Compound; Space group; Method; Result
hexagonal LaNi2Pt3; #191; r²SCAN; "interband ε2 (0.5 eV) 65; interband ε2 (0.75 eV) 60; interband ε2 (1 eV) 57; interband ε2 (1.25 eV) 44; interband ε2 (1.5 eV) 34; interband ε2 (2 eV) 23"
orthorhombic BaPt2Si; #62; r²SCAN; "interband ε2 (0.5 eV) 44; interband ε2 (0.75 eV) 28; interband ε2 (1 eV) 23; interband ε2 (1.25 eV) 21; interband ε2 (1.5 eV) 23; interband ε2 (2 eV) 15"
cubic Ra2BiIrO6; #225; r²SCAN; "interband ε2 (0.5 eV) 2.9; interband ε2 (0.75 eV) 0.20; interband ε2 (1 eV) 0.46; interband ε2 (1.25 eV) 0.57; interband ε2 (1.5 eV) 0.44; interband ε2 (2 eV) 0.45"
orthorhombic La2AgAu; #26; r²SCAN; "interband ε2 (0.5 eV) 75; interband ε2 (0.75 eV) 56; interband ε2 (1 eV) 43; interband ε2 (1.25 eV) 34; interband ε2 (1.5 eV) 23; interband ε2 (2 eV) 13"
monoclinic Ag5AuTe6; #12; r²SCAN+rVV10; "interband ε2 (3 eV) 6.2; interband ε2 (5 eV) 6.3"
Na2AgPbF6; R3; r²SCAN; "interband ε2 (0.5 eV) 3.2; interband ε2 (0.75 eV) 9.2; interband ε2 (1 eV) 0.39; interband ε2 (1.25 eV) 0.11; interband ε2 (1.5 eV) 0.55; interband ε2 (2 eV) 0.12"
rhombohedral YMg3Rh8; #160; r²SCAN; "interband ε2 (0.5 eV) 68; interband ε2 (0.75 eV) 60; interband ε2 (1 eV) 61; interband ε2 (1.25 eV) 48; interband ε2 (1.5 eV) 55; interband ε2 (2 eV) 23"
orthorhombic Ti2Rh5Ga; #55; r²SCAN; "interband ε2 (3 eV) 35; interband ε2 (5 eV) 8.7"